{"formula": "SnBi₃Sb₆", "sg": "R3̄m", "xc": "r²SCAN+rVV10", "density [g/cm³]": 7.48, "energy above competing phases [meV/atom]": 14, "cohesive energy [eV/atom]": 2.79, "states at Fermi level [per eV per atom]": 0.21}
{"formula": "Ga₃AsS₃", "sg": "Cm", "xc": "DD-RSH-CAM with spin-orbit coupling", "calculated band gap [eV]": 2.34}
{"formula": "Hf₂Ta₂O₉", "sg": "C2/c", "xc": "DFT (r2SCAN)", "bulk modulus [GPa]": 160}
{"formula": "LaRh₃O₆", "sg": "Cmmm", "xc": "Boltzmann equation in r²SCAN", "remark": "without scattering by electrons or spins; metallic, and in good metals electrons carry most of the heat; the lattice part leaves out scattering by electrons, so may be too high", "ratio of the lattice thermal conductivity in r2SCAN at 300 K in the best direction to that in the worst": 1.3, "lattice thermal conductivity in r2SCAN at 300 K in the worst direction [W/(m K)]": 16.48, "mean lattice thermal conductivity at 300 K by the Boltzmann equation in r2SCAN [W/(m K)]": 18.38}
{"formula": "cubic thulium dihydride", "case": "(111) face", "xc": "DFT (r2SCAN)", "work function [eV]": 2.88}
{"formula": "Ti₈C₅", "sg": "R3̄m", "xc": "DFT (r2SCAN)", "magnetic moment [μB per atom]": 0.00}
{"formula": "TiVO₄", "sg": "Aem2", "xc": "hybrid DFT (HSE06)", "calculated band gap [eV]": 2.72}
{"formula": "Ti₃Sn₁₁O₇", "sg": "P1", "xc": "DFT (r2SCAN)", "volume [Å³ per atom]": 23.4}
{"formula": "dititanium nitride", "sg": "Fd3̄m", "xc": "DFT (r2SCAN)", "density [g/cm³]": 4.92, "energy above competing phases [meV/atom]": 90, "cohesive energy [eV/atom]": 6.09, "states at Fermi level [per eV per atom]": 0.76, "measured": "Ti2N (P42/mnm): density = 4.91 g/cm³ (X-ray density)"}
{"formula": "Cs₃TaTe₄", "sg": "Pnma", "case": "(111) face", "xc": "r²SCAN+rVV10", "surface energy [J/m²]": 0.23}
{"formula": "Nb₂Ge", "sg": "Pmmn", "xc": "DFT (r2SCAN)", "magnetic moment [μB per atom]": 0.00}
{"formula": "CdSnP2", "sg": "P-4m2", "xc": "hybrid DFT (HSE06)", "calculated band gap [eV]": 0.71, "measured": "CdSnP2 (chalcopyrite, I-42d): band gap = 1.17 eV (direct, lowest interband transition A)"}